We ran GFN1-xTB (tight binding) on ordered Sn₀.₃Ge₀.₃Si₀.₄ (R3m) and found that its elastic tensor component C44 is 24.19 GPa, its Poisson's ratio from the Hill-averaged bulk and shear moduli is 0.328 and its empirically predicted hardness HV is 3.856 GPa.
We ran vdW-DF-C09 on NbWSe3Te (Pm) and found that its density of states within about 0.4 eV of the Fermi energy is 0.431 states/eV per atom.
We ran DFT (PBEsol) on TiCrC2 (R-3m) and found that its a is 2.929 Å, its c-axis lattice parameter is 14.42 Å, its mass density is 5.758 g cm⁻³, its average nearest-neighbor distance ⟨dNN⟩ is 2.057 Å and its minimum distance between any two atoms is 2.038 Å.
We ran DFT (PBE) on the (112̄0) facet of ordered Ga₀.₅Al₀.₅Sb (R3m) (film 10.9 angstroms in thickness) (remark: doubtful: it includes the strain energy of another functional's geometry) and found that its surface energy is 0.54 J/m^2.